DFT results

## B substituting for Al at the 180° domain wall on (10-10) in wurtzite AlN, zigzag IDB*, defect charge 0 e, 1 defect/93 Å² of domain wall
r²SCAN+rVV10 results
shortest B bond length at the most stable site at the domain wall: 1.65 Å
AIM charge of B (Bader partitioning) at its optimal site at the domain wall: 2.19 e
shortest bond length of B in the energetically favored domain: 1.66 Å
Bader charge on B in the energetically favoured domain: 2.18 e